{"formula": "tetragonal CoPdPt₂Ge₂Si₂", "sg": "I4mm, tetragonal", "xc": "PBEsol", "N(E) within ~0.2 eV of E_F [states/eV per atom]": 0.211}